## Hf44WB90 in Cmmm
r2SCAN meta-GGA results
volume: 9.8 Å³ per atom

## LaTaN3 in Cm, monoclinic
r2SCAN meta-GGA results
volume: 13.9 Å³ per atom

## Mg18Zn8TiO27 in R-3m, rhombohedral
r2SCANh results
volume: 9.4 Å³ per atom

## Mg2VO3 in Immm, orthorhombic
r2SCAN+U results
volume: 9.6 Å³ per atom

## Re7Co3 in P21, monoclinic
r2SCAN meta-GGA results
volume: 13.4 Å³ per atom

## Co4Ga3Ge in R3, rhombohedral
r2SCAN meta-GGA results
volume: 12.2 Å³ per atom

## HgZnGeS4 in I-4, tetragonal
r2SCAN meta-GGA results
volume: 22.5 Å³ per atom

## Zn8In7AlP8S8 in R3m
B3LYP results
volume: 23.6 Å³ per atom

## Hf2Nb2C3 in C2/m, monoclinic
r2SCAN meta-GGA results
volume: 13.4 Å³ per atom

## AgBSe2 in Cc, monoclinic
r2SCAN+rVV10 results
volume: 18.7 Å³ per atom

## AgAlSnTe4 in I-4, tetragonal
r2SCAN+rVV10 results
volume: 33.1 Å³ per atom

## TcGaSi in I4mm, tetragonal
r2SCAN meta-GGA results
volume: 13.5 Å³ per atom